Computed values

With PBEsol, we obtain for a neutral Zn vacancy (site 3 of 3) in rhombohedral ScZn3GaO6 (R3m) (33-atom cell) (remark: doubtful: the moment doesn't fit the electron count, so bands are partly filled on this k-mesh) a net spin magnetization integrated over the cell of 1.824 μ_B and a largest local spin magnetic moment μ_spin of 0.386 μ_B.